Simulation summary

## wurtzite AlN (space group P63mc), Ni on Al's site, charge -2, spin 1/2, about Cs symmetry, nucleus: Ni with 4 N at 2.06 to 2.18 Å, part of the defect and with the most spin
r2SCAN on HSE06 geometries results
remark: not checked against measurements
eQV_zz/h for ⁶¹Ni: 84.6 MHz